The complex formed by Zr substituting for Al and Zn substituting for Al in sapphire (Al2O3) (most stable geometry for each charge state) was studied in hybrid DFT (HSE06) (remark: the supercell may bias an open shell's anisotropy; not checked against measurements), where its dE_f/dε_∥ ((001) biaxial strain, tension positive, charge state -1, EF = E_VBM) equals -561 meV/%, its strain derivative of the defect formation energy for uniaxial stress along [100] (tensile strain positive), charge state -1, EF at the VBM, minimum over defect orientations equals -219 meV/% and its max ∂E_form/∂ε for [100] uniaxial stress, tension positive, maximum taken over orientations, charge state q = -1, εF = VBM equals -182 meV/%.
B on Si's site next to N on O's site in α-quartz SiO2 [P3221] (in its lowest form at each charge) was studied in DD-r2SCAN (remark: the supercell may bias an open shell's anisotropy; not checked against measurements), where its dE_f/dε_∥ ((001) biaxial strain, tension positive, charge state +1, EF = E_VBM) equals 202 meV/%, its strain derivative of the defect formation energy for uniaxial stress along [100] (tensile strain positive), charge state +1, EF at the VBM, minimum over defect orientations equals 29 meV/% and its max ∂E_form/∂ε for [100] uniaxial stress, tension positive, maximum taken over orientations, charge state q = +1, εF = VBM equals 196 meV/%.
Within DFT (r2SCAN), the complex formed by W substituting for Hf and La substituting for Hf in monoclinic HfO2 (most stable geometry for each charge state) (remark: the supercell may bias an open shell's anisotropy; not checked against measurements) is found to have a dE_f/dε_∥ ((001) biaxial strain, tension positive, charge state -1, EF = E_VBM) of -233 meV/% and a dE_f/dε (uniaxial stress ∥ [100], tensile ε > 0, q = -1, EF = E_VBM) of -117 meV/%.